First-principles data

We ran HSE06 on a K interstitial defect in cubic ordered AlSb0.125As0.875 (F-43m, cubic) (ordered alloy, elemental reference states for all atomic chemical potentials) (remark: a lower state may be missing; not checked against measurements) and found that its defect formation energy at mid-gap is 2.47 eV, its preferred defect charge q with the electron chemical potential at mid-gap is 1 e and its formation energy at the VBM for charge state +1 is 1.64 eV. When Ge on Sb's site in BiSbTe3 (P2/m) (an ordered alloy, with the pure elements as reservoirs) is calculated with HSE06 (remark: an unsure finite-size correction; not checked against measurements), the defect formation energy at mid-gap is 0.12 eV, the preferred defect charge q with the electron chemical potential at mid-gap is -1 e and the formation energy at the VBM for charge state -1 is 0.44 eV.